First-principles data

According to HSE06 on r²SCAN+rVV10 geometries, a 5-layer stack of MoS2 in AbA BcB CbC BaB AbA stacking (stacking sequence read from the bottom up, capital letters denote anions) (remark: not checked against measurements) has a conduction band minimum relative to the vacuum above (at K) of -4.317 eV, a share of the conduction band minimum on layer 1 from the bottom of 100 %, a share of the conduction band minimum on layer 2 from the bottom of 0.00 %, a share of the conduction band minimum on layer 3 from the bottom of 0.00 %, a share of the conduction band minimum on layer 4 from the bottom of 0.00 % and a share of the conduction band minimum on layer 5 from the bottom of 0.00 %. According to HSE06 on r²SCAN+rVV10 geometries, a 5-layer stack of BN in Ab Bc Ab Ba Cb stacking (stacking sequence read from the bottom up, capital letters denote anions) (remark: not checked against measurements) has a conduction band minimum relative to the vacuum above (at M) of -1.130 eV, a share of the conduction band minimum on layer 1 from the bottom of 3 %, a share of the conduction band minimum on layer 2 from the bottom of 25 %, a share of the conduction band minimum on layer 3 from the bottom of 37 %, a share of the conduction band minimum on layer 4 from the bottom of 27 % and a share of the conduction band minimum on layer 5 from the bottom of 8 %. At the HSE06 on r²SCAN+rVV10 geometries level, a 5-layer stack of WSe2 in AbA BcB CaC AcA BaB stacking (stacking sequence read from the bottom up, capital letters denote anions) (remark: not checked against measurements) shows a conduction band minimum relative to the vacuum above (at 0.53 of the way from Γ to K) of -3.582 eV, a share of the conduction band minimum on layer 1 from the bottom of 15 %, a share of the conduction band minimum on layer 2 from the bottom of 28 %, a share of the conduction band minimum on layer 3 from the bottom of 29 %, a share of the conduction band minimum on layer 4 from the bottom of 20 % and a share of the conduction band minimum on layer 5 from the bottom of 8 %. According to r²SCAN+rVV10, a 5-layer stack of InSe in AbbA BccB AbbA BccB AbbA stacking (sites lettered from the bottom, anions in capitals) (remark: not checked against measurements) has a conduction band minimum relative to the vacuum above (at Γ) of -4.578 eV, a share of the conduction band minimum on layer 1 from the bottom of 14 %, a share of the conduction band minimum on layer 2 from the bottom of 23 %, a share of the conduction band minimum on layer 3 from the bottom of 26 %, a share of the conduction band minimum on layer 4 from the bottom of 23 % and a share of the conduction band minimum on layer 5 from the bottom of 14 %. According to rev-vdW-DF2 with spin-orbit coupling, a 5-layer stack of WS2 in AbA BcB CaC AbA CaC stacking (stacking sequence read from the bottom up, capital letters denote anions) (remark: not checked against measurements) has a conduction band minimum relative to the vacuum above (at 0.53 of the way from Γ to K) of -4.423 eV, a share of the conduction band minimum on layer 1 from the bottom of 32 %, a share of the conduction band minimum on layer 2 from the bottom of 38 %, a share of the conduction band minimum on layer 3 from the bottom of 20 %, a share of the conduction band minimum on layer 4 from the bottom of 6 % and a share of the conduction band minimum on layer 5 from the bottom of 2 %. According to rev-vdW-DF2 with spin-orbit coupling, a 5-layer stack of H-MoTe2 in AbA CaC AbA CaC AbA stacking (stacking sequence read from the bottom up, capital letters denote anions) (remark: not checked against measurements) has a conduction band minimum relative to the vacuum above (at 0.63 of the way from Γ to K) of -4.177 eV, a share of the conduction band minimum on layer 1 from the bottom of 8 %, a share of the conduction band minimum on layer 2 from the bottom of 27 %, a share of the conduction band minimum on layer 3 from the bottom of 28 %, a share of the conduction band minimum on layer 4 from the bottom of 27 % and a share of the conduction band minimum on layer 5 from the bottom of 8 %. At the HSE06 on r²SCAN+rVV10 geometries level, a 5-layer stack of GaSe in AbbA BccB AbbA BccB AbbA stacking (sites lettered from the bottom, anions in capitals) (remark: not checked against measurements) shows a conduction band minimum relative to the vacuum above (at Γ) of -3.617 eV, a share of the conduction band minimum on layer 1 from the bottom of 13 %, a share of the conduction band minimum on layer 2 from the bottom of 23 %, a share of the conduction band minimum on layer 3 from the bottom of 28 %, a share of the conduction band minimum on layer 4 from the bottom of 23 % and a share of the conduction band minimum on layer 5 from the bottom of 13 %. At the rev-vdW-DF2 with spin-orbit coupling level, MoSe2 (5 ML, layer sequence AbA BcB AbA BcB AbA) (stacking sequence read from the bottom up, capital letters denote anions) (remark: not checked against measurements) shows a conduction band minimum relative to the vacuum above (at 0.56 of the way from Γ to K) of -4.287 eV, a share of the conduction band minimum on layer 1 from the bottom of 10 %, a share of the conduction band minimum on layer 2 from the bottom of 22 %, a share of the conduction band minimum on layer 3 from the bottom of 37 %, a share of the conduction band minimum on layer 4 from the bottom of 22 % and a share of the conduction band minimum on layer 5 from the bottom of 10 %.